Computed values

With TPSSh, we obtain for Rb3NbSe4 (I-43m) a calculated band gap E_g of 2.56 eV.